* Cr₂InScO₈ in P3̄m1: SCAN (remark: doubtful: it includes the strain energy of another functional's geometry) heat of formation -2.15 eV/atom